Calculated properties

Compound & Symmetry & Case & Theory & Remark & Result \\
\hline
CdCa₃O₄ & Pmmm & -1% (001) biaxial strain & PBEsol & - & static dielectric constant κ 15.8 \\
ordered ZnS₀.₅Se₀.₅ & P-4m2 & - & HSE06 & - & computed energy gap 2.79 eV \\
ordered GaP₀.₅As₀.₂₅Sb₀.₂₅ & P3m1 & - & mBEEF & - & volume per atom 23.0 Å^3/atom \\
AlIn₅Sb₆ & R3 & - & r2SCAN & - & orientationally averaged effective hole mass (harmonic average) 0.070 mₑ \\
W3Cr & Cmmm & - & PBEsol & - & computed energy gap 0.00 eV \\
ordered HgS₀.₂₅Se₀.₂₅Te₀.₅ & P-42m & constrained to the Cd₄SSeTe₂ lattice & PBEsol+D3 & - & computed energy gap 0.00 eV \\
Sn3Ge5 & Cm & - & PBEsol & - & DOS near EF (about ±0.4 eV) 0.110 states/eV per atom; enthalpy of mixing ΔH_mix with respect to pure P63/mmc germanium and P63/mmc tin 43.02 meV/atom \\
cobalt phosphosulfide & Pmn2₁ & - & r2SCAN & - & lowest q = 0 optical phonon frequency ν_opt (minus sign if imaginary) 204.6 cm⁻¹ \\
TiZnCs₂Te₄ & I-42m & - & r2SCAN & doubtful & orientationally averaged effective hole mass (harmonic average) 1.675 mₑ \\
PbHg₃Se₄ & P-43m & - & HSE06 & - & volume per atom 32.0 Å^3/atom \\
PbNiCa & P4/nmm & - & OFR2 & - & volume per atom 22.7 Å^3/atom \\
TiAg₂CdS₄ & I-4 & - & r2SCAN & without LO-TO splitting & highest phonon wavenumber at q = 0 (without LO–TO splitting) 401 cm⁻¹ \\
AgPdY₂ & Fm-3m & - & N12-SX & - & DOS near EF (about ±0.2 eV) 0.528 states/eV per atom; ⟨vF⟩ 7.569 10⁵ m/s \\
ordered Ge₀.₅Sn₀.₅STe & P3m1 & - & r2SCAN+D3(BJ) & without LO-TO splitting & highest phonon wavenumber at q = 0 (without LO–TO splitting) 329 cm⁻¹ \\
WTi & P2₁/m & - & r2SCAN & - & DOS near EF (about ±0.2 eV) 1.086 states/eV per atom; ⟨vF⟩ 3.371 10⁵ m/s; direction-averaged Drude plasma frequency 5.297 eV; ρ × λ (directional average) 7.790 10⁻¹⁶ Ω m² \\
Co4HfNbSi4 & Cmmm & - & MACE-MPA-0 (machine-learned potential) & - & bulk modulus K 206 GPa \\